Simulation summary

| formula | symmetry | case | method | remark | result |
|---|---|---|---|---|---|
| tetragonal NdOCl (neodymium oxide chloride) | P4/nmm, tetragonal | mobile holes (h⁺) | HSE | - | absolute Seebeck coefficient S(T = 600 K) at doping level N = 1e+18 cm⁻³ 829 μV K⁻¹; absolute Seebeck coefficient S(T = 600 K) at doping level N = 1e+19 cm⁻³ 631 μV K⁻¹; absolute Seebeck coefficient S(T = 600 K) at doping level N = 1e+20 cm⁻³ 433 μV K⁻¹; absolute Seebeck coefficient S(T = 600 K) at doping level N = 1e+21 cm⁻³ 238 μV K⁻¹ |
| WSe2 | P63mc | electrons | HSE06 with spin–orbit coupling | - | absolute Seebeck coefficient S(T = 600 K) at doping level N = 1e+18 cm⁻³ -661 μV K⁻¹; absolute Seebeck coefficient S(T = 600 K) at doping level N = 1e+19 cm⁻³ -463 μV K⁻¹; absolute Seebeck coefficient S(T = 600 K) at doping level N = 1e+20 cm⁻³ -270 μV K⁻¹; absolute Seebeck coefficient S(T = 600 K) at doping level N = 1e+21 cm⁻³ -124 μV K⁻¹ |
| orthorhombic Ba2MgP2 (barium magnesium phosphide) | Ibam, orthorhombic | electron carriers | r2SCAN with spin–orbit coupling | The undoped crystal's own electrons and holes change the coefficient by 10 μV/K or more up to 10¹⁸ per cm³ at 900 K, and the second set's often at heavier doping and lower temperature too. Those values hang on the gap, and on giving electrons and holes the same relaxation time. r2SCAN usually makes a gap too narrow. HSE06 gives these bands a gap of 1.27 eV | absolute Seebeck coefficient S(T = 600 K) at doping level N = 1e+18 cm⁻³ -482 μV K⁻¹; absolute Seebeck coefficient S(T = 600 K) at doping level N = 1e+19 cm⁻³ -287 μV K⁻¹; absolute Seebeck coefficient S(T = 600 K) at doping level N = 1e+20 cm⁻³ -125 μV K⁻¹; absolute Seebeck coefficient S(T = 600 K) at doping level N = 1e+21 cm⁻³ -74 μV K⁻¹ |
| monoclinic InAlSnF6 (indium aluminum tin fluoride) | Cm, monoclinic | electron carriers | HSE06 with spin–orbit coupling | - | absolute Seebeck coefficient S(T = 600 K) at doping level N = 1e+18 cm⁻³ -642 μV K⁻¹; absolute Seebeck coefficient S(T = 600 K) at doping level N = 1e+19 cm⁻³ -445 μV K⁻¹; absolute Seebeck coefficient S(T = 600 K) at doping level N = 1e+20 cm⁻³ -257 μV K⁻¹; absolute Seebeck coefficient S(T = 600 K) at doping level N = 1e+21 cm⁻³ -119 μV K⁻¹ |
| rhombohedral Cu2MgSn3S8 (copper magnesium tin sulfide) | R-3m, rhombohedral | mobile holes (h⁺) | r2SCAN with spin–orbit coupling | The undoped crystal's own electrons and holes change the coefficient by 10 μV/K or more up to 10¹⁸ per cm³ at 600 K and up to 10¹⁹ at 900 K, and the second set's often at heavier doping and lower temperature too. Those values, of which some even have their sign reversed, hang on the gap, and on giving electrons and holes the same relaxation time. r2SCAN usually makes a gap too narrow. HSE06 gives these bands a gap of 1.40 eV | absolute Seebeck coefficient S(T = 600 K) at doping level N = 1e+18 cm⁻³ 723 μV K⁻¹; absolute Seebeck coefficient S(T = 600 K) at doping level N = 1e+19 cm⁻³ 577 μV K⁻¹; absolute Seebeck coefficient S(T = 600 K) at doping level N = 1e+20 cm⁻³ 379 μV K⁻¹; absolute Seebeck coefficient S(T = 600 K) at doping level N = 1e+21 cm⁻³ 181 μV K⁻¹ |
| rhombohedral GeAs2Se4 | R-3m, rhombohedral | electron carriers | r2SCAN with spin–orbit coupling | The undoped crystal's own electrons and holes change the coefficient by 10 μV/K or more up to 10¹⁸ per cm³ at 600 K and up to 10¹⁹ at 900 K, and the second set's often at heavier doping and lower temperature too. Those values hang on the gap, and on giving electrons and holes the same relaxation time. r2SCAN usually makes a gap too narrow. HSE06 gives these bands a gap of 0.75 eV | absolute Seebeck coefficient S(T = 600 K) at doping level N = 1e+18 cm⁻³ -454 μV K⁻¹; absolute Seebeck coefficient S(T = 600 K) at doping level N = 1e+19 cm⁻³ -369 μV K⁻¹; absolute Seebeck coefficient S(T = 600 K) at doping level N = 1e+20 cm⁻³ -194 μV K⁻¹; absolute Seebeck coefficient S(T = 600 K) at doping level N = 1e+21 cm⁻³ -104 μV K⁻¹ |
| triclinic Rb4SnO4 (rubidium tin oxide) | P-1, triclinic | mobile holes (h⁺) | r2SCAN with spin–orbit coupling | The holes are so heavy that they may hop rather than move in bands, which the calculation assumes | absolute Seebeck coefficient S(T = 600 K) at doping level N = 1e+18 cm⁻³ 784 μV K⁻¹; absolute Seebeck coefficient S(T = 600 K) at doping level N = 1e+19 cm⁻³ 585 μV K⁻¹; absolute Seebeck coefficient S(T = 600 K) at doping level N = 1e+20 cm⁻³ 387 μV K⁻¹; absolute Seebeck coefficient S(T = 600 K) at doping level N = 1e+21 cm⁻³ 191 μV K⁻¹ |
| rhombohedral ordered Cd0.8Zn0.2Se | R3m, rhombohedral | electron carriers | r2SCAN with spin–orbit coupling | - | absolute Seebeck coefficient S(T = 600 K) at doping level N = 1e+18 cm⁻³ -299 μV K⁻¹; absolute Seebeck coefficient S(T = 600 K) at doping level N = 1e+19 cm⁻³ -129 μV K⁻¹ |
| Cu3VTe3Se | R3m | holes | HSE06 with spin–orbit coupling | - | absolute Seebeck coefficient S(T = 600 K) at doping level N = 1e+18 cm⁻³ 486 μV K⁻¹; absolute Seebeck coefficient S(T = 600 K) at doping level N = 1e+19 cm⁻³ 292 μV K⁻¹; absolute Seebeck coefficient S(T = 600 K) at doping level N = 1e+20 cm⁻³ 137 μV K⁻¹; absolute Seebeck coefficient S(T = 600 K) at doping level N = 1e+21 cm⁻³ 77 μV K⁻¹ |
| rhombohedral Ca4MgSe5 (calcium magnesium selenide) | R-3m, rhombohedral | mobile holes (h⁺) | HSE06 with spin–orbit coupling | - | absolute Seebeck coefficient S(T = 600 K) at doping level N = 1e+18 cm⁻³ 565 μV K⁻¹; absolute Seebeck coefficient S(T = 600 K) at doping level N = 1e+19 cm⁻³ 369 μV K⁻¹; absolute Seebeck coefficient S(T = 600 K) at doping level N = 1e+20 cm⁻³ 184 μV K⁻¹; absolute Seebeck coefficient S(T = 600 K) at doping level N = 1e+21 cm⁻³ 66 μV K⁻¹ |
| orthorhombic KCa4(BO3)3 | Ama2, orthorhombic | mobile holes (h⁺) | HSE06 with spin–orbit coupling | The holes are so heavy that they may hop rather than move in bands, which the calculation assumes | absolute Seebeck coefficient S(T = 600 K) at doping level N = 1e+18 cm⁻³ 742 μV K⁻¹; absolute Seebeck coefficient S(T = 600 K) at doping level N = 1e+19 cm⁻³ 544 μV K⁻¹; absolute Seebeck coefficient S(T = 600 K) at doping level N = 1e+20 cm⁻³ 345 μV K⁻¹; absolute Seebeck coefficient S(T = 600 K) at doping level N = 1e+21 cm⁻³ 145 μV K⁻¹ |
| tetragonal ZnIn2GeN4 | I-42m, tetragonal | electron carriers | HSE06 with spin–orbit coupling | - | absolute Seebeck coefficient S(T = 600 K) at doping level N = 1e+18 cm⁻³ -331 μV K⁻¹; absolute Seebeck coefficient S(T = 600 K) at doping level N = 1e+19 cm⁻³ -152 μV K⁻¹; absolute Seebeck coefficient S(T = 600 K) at doping level N = 1e+20 cm⁻³ -47 μV K⁻¹ |
| WO3 | Pm-3m | electrons | r2SCAN with spin–orbit coupling | The undoped crystal's own electrons and holes change the coefficient by 10 μV/K or more up to 10¹⁹ per cm³ at 900 K, and the second set's often at heavier doping and lower temperature too. Those values hang on the gap, and on giving electrons and holes the same relaxation time. r2SCAN usually makes a gap too narrow. HSE06 gives these bands a gap of 1.51 eV | absolute Seebeck coefficient S(T = 600 K) at doping level N = 1e+18 cm⁻³ -556 μV K⁻¹; absolute Seebeck coefficient S(T = 600 K) at doping level N = 1e+19 cm⁻³ -372 μV K⁻¹; absolute Seebeck coefficient S(T = 600 K) at doping level N = 1e+20 cm⁻³ -210 μV K⁻¹; absolute Seebeck coefficient S(T = 600 K) at doping level N = 1e+21 cm⁻³ -79 μV K⁻¹ |
| Cu2Ga2Se3S | C2 | electrons | HSE06 with spin–orbit coupling | - | absolute Seebeck coefficient S(T = 600 K) at doping level N = 1e+18 cm⁻³ -332 μV K⁻¹; absolute Seebeck coefficient S(T = 600 K) at doping level N = 1e+19 cm⁻³ -153 μV K⁻¹; absolute Seebeck coefficient S(T = 600 K) at doping level N = 1e+20 cm⁻³ -48 μV K⁻¹ |
| monoclinic Pb(SeO3)2 | P21/c, monoclinic | mobile holes (h⁺) | HSE06 with spin–orbit coupling | - | absolute Seebeck coefficient S(T = 600 K) at doping level N = 1e+18 cm⁻³ 693 μV K⁻¹; absolute Seebeck coefficient S(T = 600 K) at doping level N = 1e+19 cm⁻³ 494 μV K⁻¹; absolute Seebeck coefficient S(T = 600 K) at doping level N = 1e+20 cm⁻³ 298 μV K⁻¹; absolute Seebeck coefficient S(T = 600 K) at doping level N = 1e+21 cm⁻³ 117 μV K⁻¹ |
| chalcopyrite GaSb0.5As0.5 | - | electron carriers | r2SCAN with spin–orbit coupling | The undoped crystal's own electrons and holes change the coefficient by 10 μV/K or more up to 10¹⁸ per cm³ at 900 K, and the second set's often at heavier doping and lower temperature too. Those values hang on the gap, and on giving electrons and holes the same relaxation time. r2SCAN usually makes a gap too narrow. HSE06 gives these bands a gap of 0.97 eV | absolute Seebeck coefficient S(T = 600 K) at doping level N = 1e+18 cm⁻³ -278 μV K⁻¹; absolute Seebeck coefficient S(T = 600 K) at doping level N = 1e+19 cm⁻³ -206 μV K⁻¹; absolute Seebeck coefficient S(T = 600 K) at doping level N = 1e+20 cm⁻³ -140 μV K⁻¹ |
| rutile magnesium difluoride | P42/mnm, tetragonal | electron carriers | HSE06 with spin–orbit coupling | - | absolute Seebeck coefficient S(T = 600 K) at doping level N = 1e+18 cm⁻³ -502 μV K⁻¹; absolute Seebeck coefficient S(T = 600 K) at doping level N = 1e+19 cm⁻³ -306 μV K⁻¹; absolute Seebeck coefficient S(T = 600 K) at doping level N = 1e+20 cm⁻³ -130 μV K⁻¹ |
| cubic intermetallic HfAuIn | F-43m, cubic | electron carriers | r2SCAN with spin–orbit coupling | The undoped crystal's own electrons and holes change the coefficient by 10 μV/K or more up to 10¹⁹ per cm³ at 600 K and up to 10²⁰ at 900 K, and the second set's often at heavier doping and lower temperature too. Those values hang on the gap, and on giving electrons and holes the same relaxation time. HSE06 gives these bands a gap of 0.51 eV | absolute Seebeck coefficient S(T = 600 K) at doping level N = 1e+18 cm⁻³ -274 μV K⁻¹; absolute Seebeck coefficient S(T = 600 K) at doping level N = 1e+19 cm⁻³ -374 μV K⁻¹; absolute Seebeck coefficient S(T = 600 K) at doping level N = 1e+20 cm⁻³ -210 μV K⁻¹; absolute Seebeck coefficient S(T = 600 K) at doping level N = 1e+21 cm⁻³ -71 μV K⁻¹ |
| layered perovskite RbLaNb2O7 | Imma, orthorhombic | mobile holes (h⁺) | HSE06 with spin–orbit coupling | The holes are so heavy that they may hop rather than move in bands, which the calculation assumes | absolute Seebeck coefficient S(T = 600 K) at doping level N = 1e+18 cm⁻³ 802 μV K⁻¹; absolute Seebeck coefficient S(T = 600 K) at doping level N = 1e+19 cm⁻³ 604 μV K⁻¹; absolute Seebeck coefficient S(T = 600 K) at doping level N = 1e+20 cm⁻³ 406 μV K⁻¹; absolute Seebeck coefficient S(T = 600 K) at doping level N = 1e+21 cm⁻³ 212 μV K⁻¹ |
| calcium ferrite-type MgAl2O4 | Pnma | electrons | r2SCAN with spin–orbit coupling | - | absolute Seebeck coefficient S(T = 600 K) at doping level N = 1e+18 cm⁻³ -463 μV K⁻¹; absolute Seebeck coefficient S(T = 600 K) at doping level N = 1e+19 cm⁻³ -269 μV K⁻¹; absolute Seebeck coefficient S(T = 600 K) at doping level N = 1e+20 cm⁻³ -102 μV K⁻¹ |
| YPd2Bi | Fm-3m | electrons | HSE06 with spin–orbit coupling | - | absolute Seebeck coefficient S(T = 600 K) at doping level N = 1e+18 cm⁻³ 10 μV K⁻¹; absolute Seebeck coefficient S(T = 600 K) at doping level N = 1e+19 cm⁻³ 10 μV K⁻¹; absolute Seebeck coefficient S(T = 600 K) at doping level N = 1e+20 cm⁻³ 5 μV K⁻¹; absolute Seebeck coefficient S(T = 600 K) at doping level N = 1e+21 cm⁻³ -29 μV K⁻¹ |
| rhombohedral InGaAsP | R3m, rhombohedral | mobile holes (h⁺) | r2SCAN with spin–orbit coupling | The undoped crystal's own electrons and holes change the coefficient by 10 μV/K or more up to 10¹⁸ per cm³ at 600 K and up to 10¹⁹ at 900 K, and the second set's often at heavier doping and lower temperature too. Those values, of which some even have their sign reversed, hang on the gap, and on giving electrons and holes the same relaxation time. r2SCAN usually makes a gap too narrow. HSE06 gives these bands a gap of 0.61 eV | absolute Seebeck coefficient S(T = 600 K) at doping level N = 1e+18 cm⁻³ 153 μV K⁻¹; absolute Seebeck coefficient S(T = 600 K) at doping level N = 1e+19 cm⁻³ 309 μV K⁻¹; absolute Seebeck coefficient S(T = 600 K) at doping level N = 1e+20 cm⁻³ 167 μV K⁻¹; absolute Seebeck coefficient S(T = 600 K) at doping level N = 1e+21 cm⁻³ 61 μV K⁻¹ |
| orthorhombic Cs2ZrSe3 (cesium zirconium selenide) | Cmcm, orthorhombic | mobile holes (h⁺) | r2SCAN with spin–orbit coupling | - | absolute Seebeck coefficient S(T = 600 K) at doping level N = 1e+18 cm⁻³ 654 μV K⁻¹; absolute Seebeck coefficient S(T = 600 K) at doping level N = 1e+19 cm⁻³ 456 μV K⁻¹; absolute Seebeck coefficient S(T = 600 K) at doping level N = 1e+20 cm⁻³ 260 μV K⁻¹; absolute Seebeck coefficient S(T = 600 K) at doping level N = 1e+21 cm⁻³ 86 μV K⁻¹ |
| epsilon-tantalum(III) nitride | P-62m, hexagonal | mobile holes (h⁺) | HSE06 with spin–orbit coupling | - | absolute Seebeck coefficient S(T = 600 K) at doping level N = 1e+18 cm⁻³ -1 μV K⁻¹; absolute Seebeck coefficient S(T = 600 K) at doping level N = 1e+19 cm⁻³ -1 μV K⁻¹; absolute Seebeck coefficient S(T = 600 K) at doping level N = 1e+20 cm⁻³ -1 μV K⁻¹; absolute Seebeck coefficient S(T = 600 K) at doping level N = 1e+21 cm⁻³ 0 μV K⁻¹ |